{"formula": "C₁₈H₄₈Ge₅", "sg": "R3", "xc": "r2SCAN+rVV10", "energy above hull [meV/atom]": 69, "cohesive energy [eV/atom]": 3.97, "density [g/cm³]": 1.62}
{"formula": "cubic potassium calcium chloride", "xc": "r2SCAN+rVV10", "calculated band gap [eV]": 5.45}
{"formula": "NiPtGa", "sg": "C2/m", "xc": "r²SCAN", "shear modulus [GPa]": 66.6, "Young's modulus [GPa]": 180, "Poisson ratio": 0.35, "density [g/cm³]": 13.5, "hydrostatic bulk modulus [GPa]": 203, "universal anisotropy index": 0.66}
{"formula": "La₃Pt₃Al₈", "sg": "C2/m", "xc": "r²SCAN", "nearest neighbours (Pt–Al) [Å]": 2.54, "nearest neighbours (La–Al) [Å]": 3.07}
{"formula": "Y₄SiN₃", "sg": "P6₃/mmc", "xc": "r²SCAN", "colour CIELAB (L*)": 66, "colour CIELAB (a*)": 9, "colour CIELAB (b*)": 9, "colour CIELAB (C*)": 13}
{"formula": "FePt₆Ag", "sg": "P4/mmm", "xc": "r²SCAN", "sizes of spin moments (with spin-orbit coupling, Fe) [μB]": 3.54, "net spin moment (with spin-orbit coupling) [μB per formula unit]": 4.67}
{"formula": "Ni2InSnO6", "sg": "R3", "xc": "r2SCAN+U", "field gradient Vzz (In) [×10²¹ V/m²]": 6.51, "field gradient's asymmetry (In)": 0.00, "quadrupole coupling size (In) [MHz]": 122, "highest NQR line (In) [MHz]": 20.3, "field gradient Vzz (Sn) [×10²¹ V/m²]": 4.78, "field gradient's asymmetry (Sn)": 0.00}
{"formula": "Ba₂MgZn₄Ge₃", "sg": "P4̄m2", "xc": "r²SCAN", "interband ε2 (3 eV)": 18, "interband ε2 (5 eV)": 5.8}